* clean TiN(100) surface, reaction [C3H4F3S]* + Ru(tmm)(CO)3 → [C3H4F3S]Ru(tmm)(CO)2* + CO (Ru(tmm)(CO)3 = tricarbonyl(trimethylenemethane)ruthenium) at a full inhibitor layer of CF3C2H4SH (bound by CF3C2H4SH → C3H4SF3* + ½ H2; 5.6 per nm²), 1.78 nm² cell, gas at 10 Pa: transition-state theory on r²SCAN+rVV10 (remark: not checked against measurements; from a constrained structure, not a true saddle; the final products' energy is unknown; with estimated vibrations) log10 of the net rate per site in s⁻¹ at 150 °C, ignoring competing reactions -94.5, log10 of the net rate per site in s⁻¹ at 250 °C, ignoring competing reactions -76.9, log10 of the net rate per site in s⁻¹ at 350 °C, ignoring competing reactions -64.9
* α-cristobalite SiO2(101) at a coverage of 4.9 Cl nm⁻², reaction MoOCl4 → MoOCl4(Cl)* (in which the surface's Si-Cl bond parts, with what it took from the surface in brackets), 1.63 nm² cell: HSE06-D3(BJ)//r²SCAN+rVV10 (remark: not checked against measurements) reaction energy from the separated reactants to the adsorbed products -0.11 eV
* bare tungsten(110), reaction [C4H9S]* + HfCp(NMe2)3 → NMe2* + [C4H9S]Hf(C5H5)(NMe2)2 (HfCp(NMe2)3 = (cyclopentadienyl)tris(dimethylamido)hafnium) at a full inhibitor layer of butanethiol (bound by BuSH → C4H9S* + ½ H2; 6.1 per nm²), 1.48 nm² cell, gas at 10 Pa: transition-state theory on r²SCAN+rVV10 (remark: not checked against measurements; an inhibitor lifts off the surface, over an unknown barrier; from a constrained structure, not a true saddle; with estimated vibrations) log10 of the pre-exponential factor for the reaction from the adsorbed state in s⁻¹ at 250 °C 8.2, log10[k(250 °C)/s⁻¹] for the adsorbed precursor state reacting -74.5
* a-HfO2 (6.7 OH/nm²), tetrakis(dimethylamido)hafnium adsorbed on a full inhibitor layer of 1-hexyne (bound by BuCCH + OH* → C6H9* + H2O; 5.0 per nm²), 1.19 nm² cell, gas at 10 Pa: transition-state theory on r²SCAN+rVV10 (remark: not checked against measurements; one patch of a glass that a learned potential made; with estimated vibrations) log10(equilibrium coverage) of the molecularly adsorbed species at 250 °C, as a fraction of sites and with reactions neglected -8.5
* Ru(0001), with a quarter layer of O in hcp hollows (2×2), inhibitor layer of butanethiol (bound by BuSH → C4H9S* + ½ H2), 1.76 nm² cell: rev-vdW-DF2//r²SCAN+rVV10 (remark: r2SCAN+rVV10 missed its lab check on layers' densities and losses) incremental reaction energy per molecule from 0 to 0.6 molecules per nm² -1.95 eV
* bare copper(111), reaction [C6H6N]* + HfCp2Me2 → Me* + [C6H6N]Hf(C5H5)2Me (HfCp2Me2 = bis(cyclopentadienyl)dimethylhafnium) at a full inhibitor layer of aniline (bound by aniline → C6H6N* + ½ H2; 5.4 per nm²), 1.48 nm² cell, gas at 10 Pa: transition-state theory on r²SCAN+rVV10 (remark: not checked against measurements; a surface atom is drawn up, over an unknown barrier; with estimated vibrations) Arrhenius desorption energy E_des of the gaseous product, T = 250 °C 1.34 eV, log10 of the frequency factor for desorption of the gaseous product in s⁻¹ at 250 °C 18.9, base-10 logarithm of the product desorption rate constant in s⁻¹ at 250 °C 6.0
* NH2/H-terminated Si(100)-(2×1) (one of each per dimer, all NH2 on the same side of the dimer row), reaction Si-H* + HfCl4 → Si-HfCl3* + HCl, 1.18 nm² cell, gas at 10 Pa: transition-state theory on optB88-vdW//r²SCAN+rVV10 (remark: r2SCAN+rVV10 missed its lab check on sticking probabilities; with estimated vibrations) log10 of the net rate per site in s⁻¹ at 150 °C, ignoring competing reactions -11.6, log10 of the net rate per site in s⁻¹ at 250 °C, ignoring competing reactions -6.3, log10 of the net rate per site in s⁻¹ at 350 °C, ignoring competing reactions -4.0, log10 of the net rate per site in s⁻¹ at 450 °C, ignoring competing reactions -3.3
* amorphous MoO3, OH coverage 4.1 nm⁻² (native MoOx model), reaction C2H5O* + H2 → EtOH + H* at a full inhibitor layer of ethanol (bound by EtOH + OH* → C2H5O* + H2O; 3.4 per nm²), 1.46 nm² cell: HSE06-D3(BJ)//r²SCAN+rVV10 (remark: r2SCAN+rVV10 missed its lab check on layers' densities and losses; one patch of a glass that a learned potential made) Ea from the adsorbed state 1.67 eV, energy of the transition state with respect to the separated reactants 1.52 eV, reaction energy from the separated reactants to the adsorbed products 1.45 eV, overall reaction energy, separated reactants to separated products 1.57 eV, energy of desorption of the volatile product 0.13 eV